{"formula": "zinc-blende SiGe (110) surface", "case": "H-terminated 5.9 Å slab", "xc": "r²SCAN", "ionization energy [eV]": 4.87}
{"formula": "tetragonal NaLaO2 (001) surface", "sg": "I41/amd", "case": "t_film = 8.5 Å", "xc": "GGA-PBE", "remark": "doubtful: the cell isn't fully relaxed", "ionization energy [eV]": 3.38}
{"formula": "hexagonal InAlO3 (10-10) surface", "sg": "P63/mmc", "case": "t_film = 11.3 Å", "xc": "GGA-PBEsol", "ionization energy [eV]": 5.63}
{"formula": "rhombohedral InGaPAs (11-20) surface", "sg": "R3m", "case": "t_film = 4.1 Å", "xc": "GGA-PBEsol", "ionization energy [eV]": 5.37}
{"formula": "tetragonal InAl2As3 (100) surface", "sg": "I-4m2", "case": "t_film = 4.1 Å", "xc": "revPBE", "ionization energy [eV]": 5.08}
{"formula": "t-ZrO2 (100) surface", "case": "t_film = 9.0 Å", "xc": "GGA-PBEsol", "ionization energy [eV]": 5.14}
{"formula": "brucite-type H2NiO2", "case": "two-dimensional structure, 2-layer slab", "xc": "PW91", "ionization energy [eV]": 2.44}
{"formula": "tetragonal BeCdSn2P4 (100) surface", "sg": "I-4", "case": "t_film = 14.2 Å", "xc": "GGA-PBE", "ionization energy [eV]": 4.71}
{"formula": "trigonal HfSn3S8", "sg": "P-3m1", "case": "two-dimensional structure, 1 layer thick", "xc": "r2SCAN+D3(BJ)", "ionization energy [eV]": 7.13}
{"formula": "Bi3SbTe6", "sg": "Pm", "case": "sheet, 2 layers", "xc": "HSE06@PBE", "ionization energy [eV]": 5.20}
{"formula": "monoclinic Mg3ZnO4 (010) surface", "sg": "C2/m", "case": "t_film = 4.5 Å", "xc": "GGA-PBEsol", "ionization energy [eV]": 4.31}
{"formula": "trigonal Al2NP (11-20) surface", "sg": "P3m1", "case": "t_film = 3.5 Å", "xc": "GGA-PBEsol", "ionization energy [eV]": 5.76}